Compound  Space group  Theory  Absorption cross section per unit volume of a small sphere in water from 400 to 700 nm [μm²/μm³]  Absorption cross section per unit volume of a small sphere in water from 700 to 1350 nm [μm²/μm³]
Y2Zn2Ga3  Cmcm, orthorhombic  r²SCAN  12  4.6
MnPt5Ga  P4/mmm, tetragonal  r²SCAN  12  4.6
Sr2SnSb4  P-4m2, tetragonal  r2SCAN+rVV10  13  9.8
LiEu2IrO6  P21/c, monoclinic  r²SCAN  13  8.6
Sc2HfIr5B2  P4/mbm  r²SCAN  11  3.7
Mg5Au4  P63/mcm, hexagonal  r²SCAN  13  1.8
La8Te4SeS3  R-3m  r2SCAN+rVV10  23  15
La10Ga5Br4  I4/mcm, tetragonal  r2SCAN+rVV10  21  5.6
NiIn2  Fm-3m, cubic  r²SCAN  14  5.8
Ba2AgAuSb2  P-6m2, hexagonal  r2SCAN+rVV10  15  1.4
Sc4InGeN2  P-6m2  r²SCAN  21  4.8
Pd3In7  Im-3m, cubic  r²SCAN  11  3.3
SrCuGe  P-6m2, hexagonal  r²SCAN  37  3.5
YbPt4Hg  F-43m, cubic  r²SCAN  13  5.8
HfTiMoNi  F-43m  r²SCAN  11  3.5
DyCuSn  P63/mmc, hexagonal  r²SCAN  20  4.6
NiGe2  Fm-3m, cubic  r²SCAN  12  6.2
LaYAg2Sb4  P4mm  r2SCAN+rVV10  13  6.8
HoRuSi  Pnma, orthorhombic  r²SCAN  13  5.7
Y2AuGa3  P3m1, trigonal  r²SCAN  12  3.2
Zr2Pd4Pt  C2/m, monoclinic  r²SCAN  10  5.5
Sr3Rh4As4  I-43m, cubic  r²SCAN  21  6.6
Ca2MgZn2  Immm, orthorhombic  r²SCAN  33  3.4
Mn2TiAl  P4/mmm, tetragonal  r²SCAN  12  4.2
GdFeCoSi2  I-4m2, tetragonal  r²SCAN  16  7.2
Ba2Au7Sb  P-4m2, tetragonal  r²SCAN  24  6.2
Sc2PtZn16  R3m  r²SCAN  12  5.0
BaAu5In2  Immm, orthorhombic  r²SCAN  23  4.9
Sc2IrGe2  C2/m, monoclinic  r²SCAN  13  5.7
ordered HfGe0.5Si0.5  P21/m, monoclinic  r²SCAN  14  4.9
Sc3SnTe2  C2/m, monoclinic  r2SCAN+rVV10  17  6.7
ScZrNi4In2  P-6m2, hexagonal  r²SCAN  15  7.2